Computed values

| Compound | Space group | Case | Theory | Remark | Result | observed |
|---|---|---|---|---|---|---|
| orthorhombic Ca1 Li2 Rb2 Se4 Zn1 | C222, No. 21 | - | SCAN+rVV10 | - | electron band mass 0.32 m₀ | - |
| Ta2VSi2Ge | Cmmm | - | r²SCAN+D3(BJ) | - | mean atomic volume 14.8 Å³ per atom | - |
| orthorhombic Ni1 Pt1 W2 | Pmm2, No. 25 | - | DFT (PBEsol) | - | VRH Poisson's ratio 0.314; longitudinal wave velocity of the polycrystalline aggregate 5.113 km/s; polycrystalline shear wave velocity 2.662 km/s; Debye temperature Θ_D from the average sound velocity 367.0 K | - |
| monoclinic Ga₂Se₃ | - | - | DFT (PBEsol) | - | calculated lowest direct band-gap energy E_dir 1.078 eV | band gap = 1.98 eV (β, 300 K, electrical) |
| orthorhombic Cd1 Se3 Zn2 | I2₁2₁2₁, No. 24 | - | HISS | doubtful: it includes the strain energy of another functional's geometry | energy relative to the composition-weighted average of ZnSe and CdSe in their P6222 forms 14.54 meV/atom | - |
| LiCu3O2 | P2 | - | DFT (PBEsol) | - | formation enthalpy -0.74 eV per atom | - |
| GeSi2 | I-4m2 | -1% biaxial strain in the (001) plane | r2SCAN meta-GGA | without LO-TO splitting | highest phonon wavenumber at q = 0 (without LO–TO splitting) 494 cm-1 | - |
| rhombohedral Hf1 N2 Y1 | R-3m, No. 166 | - | DFT-LDA | - | formation enthalpy -2.22 eV per atom | - |